First-principles data

Compound & Case & Method & Remark & Thermochemical threshold energy at 0 K [eV] \\
\hline
electron-impact fragmentation of SO₂I₂ gas into a rearranged SOI₂⁺ cation and the atomic anion O⁻ & - & CCSD(T)//ωB97X-D3(BJ) & not checked against measurements & 11.81 \\
gas-phase dissociative electron attachment e⁻ + AcOnBu → CH3C(O)OCH2 + nPr⁻ & parent molecule: butyl acetate & B2GP-PLYP-D3(BJ)//ωB97X-D3(BJ) & not checked against measurements; a structure keeps a stray imaginary mode & 3.80 \\
production of OH⁻ plus Mg(OH) by dissociative attachment of a free electron to vapor-phase Mg(OH)₂ & - & PBE0-D3(BJ)//ωB97X-D3(BJ) & not checked against measurements & 2.83 \\
the gas-phase ion-pair formation e⁻ + Ga(NCO)2 → Ga(NCO)⁺ + NCO⁻ + e⁻ & - & CCSD(T)//ωB97X-D3(BJ) & not checked against measurements & 8.34 \\
OH⁻ formation from gaseous TaO(OH)₂ by electron-induced ion-pair dissociation, leaving TaO(OH)⁺ & - & ωB97M-V//ωB97X-D3(BJ) & not checked against measurements & 11.45 \\
production of NCO⁻ plus Al(NCO)₂ by dissociative attachment of a free electron to vapor-phase Al(NCO)₃ & - & PBE0-D3(BJ)//ωB97X-D3(BJ) & not checked against measurements & 1.76 \\
gas-phase dissociative electron attachment e⁻ + Ta(O)Me3 → Ta(O)Me2⁻ + CH3 & - & PBE0-D3(BJ)//ωB97X-D3(BJ) & not checked against measurements & 2.51 \\
gas-phase dissociative electron attachment e⁻ + PMe2(OSiMe3) → PMe(OSiMe3)⁻ + CH3 & - & ωB97M-V//ωB97X-D3(BJ) & not checked against measurements & 2.47 \\
production of NCO⁻ plus P(NCO)₂ by dissociative attachment of a free electron to vapor-phase P(NCO)₃ & - & B2GP-PLYP-D3(BJ)//ωB97X-D3(BJ) & not checked against measurements & 0.12 \\
GeH⁺ formation from gas-phase GeHF (e⁻ + GeHF → GeH⁺ + F + 2e⁻) & - & r2SCAN-D4//ωB97X-D3(BJ) & not checked against measurements & 13.27 \\
the gas-phase dissociative electron attachment e⁻ + RuF(CO)4 → Ru(CO)4 + F⁻ & - & B2GP-PLYP-D3(BJ)//ωB97X-D3(BJ) & not checked against measurements & -0.15 \\
the gas-phase dissociative electron attachment e⁻ + SiHI → SiI + H⁻ & - & B2GP-PLYP-D3(BJ)//ωB97X-D3(BJ) & not checked against measurements & 2.44 \\
IrCl(NH₂)⁺ formation from gas-phase IrCl₂(NH₂) (e⁻ + IrCl₂(NH₂) → IrCl(NH₂)⁺ + Cl + 2e⁻) & - & r2SCAN-D4//ωB97X-D3(BJ) & not checked against measurements & 11.90 \\
gas-phase dissociative ionization e⁻ + SiH(NMe2) → SiH + NMe2⁺ + 2 e⁻ & - & ωB97M-V//ωB97X-D3(BJ) & not checked against measurements; a ground state's spin is unsure; the ion is taken intact, though it has a lower isomer & 12.92 \\
gas-phase dissociative ionization e⁻ + Ir(hfac)(cod) → Ir(cod) + hfac⁺ (rearranged) + 2 e⁻ & cod: 1,5-cyclooctadiene, hfac: hexafluoroacetylacetonato & PBE0-D3(BJ)//ωB97X-D3(BJ) & not checked against measurements & 15.43 \\
gas-phase DEA pathway of CoCl(NH₂) with CoCl⁻ as the ionic fragment and NH₂ as the neutral fragment & - & r2SCAN-D4//ωB97X-D3(BJ) & not checked against measurements; an electronic state is unsure & 1.84 \\
electron-impact dissociative attachment of CH₂SH gas forming H₂CS and H⁻ & parent molecule: sulfanylmethyl radical & CCSD(T)//ωB97X-D3(BJ) & not checked against measurements & 1.09 \\
gas-phase electron-impact dissociative ionization WF₂Cl₃ + e⁻ → F⁺ + WFCl₃ + 2e⁻ & - & r2SCAN-D4//ωB97X-D3(BJ) & not checked against measurements & 22.33 \\
the gas-phase dissociative ionization e⁻ + Rh(O)H2 → RhH2 + O⁺ + 2 e⁻ & - & r2SCAN-D4//ωB97X-D3(BJ) & not checked against measurements & 17.58 \\
gas-phase dissociative ionization e⁻ + Ru(allyl)Cl(CO)3 → RuCl(CO)3⁺ + allyl + 2 e⁻ & - & PBE0-D3(BJ)//ωB97X-D3(BJ) & not checked against measurements & 10.51 \\
dissociative ionization of gaseous W(CO)(PH₃) by electron impact to give W(CO) + PH₃⁺ + 2 e⁻ & - & ωB97M-V//ωB97X-D3(BJ) & not checked against measurements; a ground state's spin is unsure & 11.18 \\
gas-phase dissociative electron attachment e⁻ + BMe2(OEt) → BMe2⁻ + OEt & - & B2GP-PLYP-D3(BJ)//ωB97X-D3(BJ) & not checked against measurements; a structure keeps a stray imaginary mode & 5.84 \\
gas-phase electron-impact dissociative ionization CHF₂OCH₃ + e⁻ → H⁺ + CHF₂OCH₂ + 2e⁻ & parent molecule: difluoromethyl methyl ether & r2SCAN-D4//ωB97X-D3(BJ) & - & 17.63 \\
the gas-phase dissociative ionization e⁻ + MoHF2 → MoF2 + H⁺ + 2 e⁻ & - & ωB97M-V//ωB97X-D3(BJ) & not checked against measurements & 16.16 \\